Rh<sub>4</sub>NbHf<sub>5</sub> (110) surface in P4/mmm, no. 123, 9.3 Å thick | vdW-DF2 | WF: 4.31 eV
YNi2Ge, (10-10) film, about 10 Å thick (on the ordered crystal's own axes), with Co for the outermost Ni | r2SCAN (remark: doubtful) | WF: 3.33 eV
SnIn<sub>2</sub>Au<sub>6</sub> (100) surface in C2/m, no. 12, 8.7 Å thick | BEEF-vdW | WF: 4.61 eV
Ga<sub>4</sub>NiCo<sub>2</sub>Ir (11-20) surface in R-3m, no. 166, 10.3 Å thick | PBEsol | WF: 4.95 eV
InCu<sub>2</sub>Gd, (110)-oriented film, ~9 Å thick | PBEsol | WF: 3.50 eV
Ta<sub>2</sub>La<sub>3</sub>N<sub>6</sub>, (101)-oriented film, around 12 angstroms thick, outermost tantalum swapped out for vanadium | r2SCAN | WF: 2.78 eV
Mn<sub>2</sub>TaB<sub>4</sub> (010) surface in Immm, no. 71, 4.7 Å thick | vdW-DF2 | WF: 5.23 eV
Pt<sub>3</sub>Rb<sub>2</sub>S<sub>4</sub> (110) surface in Fmmm, no. 69, 11.0 Å thick | PBEsol | WF: 4.16 eV
L10 CuAu (101) surface in P4/mmm, no. 123, 11.1 Å thick | HSE06 (remark: doubtful) | WF: 4.85 eV
TmH<sub>3</sub> (10-11) surface in P6<sub>3</sub>/mmc, no. 194, 8.3 Å thick | PBEsol (remark: doubtful: the cells may differ in a second way, such as a distortion that only some of them made, so their differences needn't come from the stated change) | WF: 3.83 eV
BaIrAs2 in Cmcm, (100) surface, 11.5 Å film | HSE12 | WF: 3.39 eV
YMn6Ge6 in P6/mmm, (10-11) surface, 3.9 Å film | PBEsol | WF: 4.62 eV
Zr4AuGe in P4/mcc, (101) surface, 4.2 Å film | HSEsol | WF: 3.81 eV
Au<sub>5</sub>Ta, (10-10)-oriented film, approximately 13 Å in thickness, {11-20}-oriented with respect to the parent hexagonal axes | PBEsol | WF: 5.27 eV
BaPtZn3 in I4mm, (100) surface, 4.4 Å film | HSEsol+SOC (remark: doubtful: the cells may differ in a second way, such as a distortion that only some of them made, so their differences needn't come from the stated change) | WF: 2.70 eV
VAl<sub>2</sub>O<sub>5</sub> (001) surface in Cmcm, no. 63, 14.3 Å thick | PBEsol | WF: 5.07 eV
Au<sub>2</sub>Sb (0001) surface in P6<sub>3</sub>/mmc, no. 194, 12.8 Å thick | HSE06 | WF: 4.51 eV
SrPtZn in P-6m2, (11-20) surface, 4.3 Å film | r2SCAN+rVV10 | WF: 2.97 eV
Al<sub>2</sub>PtBa (001) surface in Cmcm, no. 63, 14.6 Å thick | r2SCAN+SOC | WF: 3.35 eV
Ga<sub>3</sub>NiCo<sub>2</sub> (110) surface in P4/mmm, no. 123, 3.9 Å thick | r2SCAN+rVV10 | WF: 4.63 eV
Cu<sub>9</sub>Ag (110) surface in P4/mmm, no. 123, 7.3 Å thick | vdW-DF2 | WF: 4.95 eV
Pd<sub>3</sub>Ta (100) surface in Pmmn, no. 59, 4.5 Å thick | HISS | WF: 5.13 eV
TeAsCl in P6<sub>3</sub>mc, no. 186, 2D sheet, 3 ML | LDA (remark: doubtful) | WF: 7.18 eV
Pt2Al3 in P-3m1, (11-20) surface, 8.4 Å film | HSE06 | WF: 4.88 eV
InTiHf<sub>3</sub> (001) surface in Cmcm, no. 63, 6.5 Å thick | HISS | WF: 4.00 eV
Ru<sub>2</sub>TaMg (110) surface in Fm-3m, no. 225, 4.4 Å thick | r2SCAN | WF: 4.44 eV
In<sub>2</sub>ZnMg<sub>6</sub> (10-10) surface in P-62m, no. 189, 14.0 Å thick | PBEsol | WF: 3.94 eV
Zn<sub>4</sub>AuPt<sub>3</sub> (110) surface in P4/mmm, no. 123, 8.1 Å thick | PBEsol | WF: 4.89 eV
In<sub>2</sub>CuNi<sub>2</sub> (11-20) surface in P3m1, no. 156, 6.3 Å thick | PBEsol | WF: 4.57 eV
CuIr<sub>2</sub>Sc<sub>3</sub> (110) surface in P4/mmm, no. 123, 4.4 Å thick | HSE06 | WF: 3.56 eV
Ag8Sn in I4/mmm, (001) surface, 8.1 Å film | HISS (remark: doubtful) | WF: 4.33 eV
PdZrHfMg (110) surface in P4mm, no. 99, 13.8 Å thick | r2SCAN | WF: 3.90 eV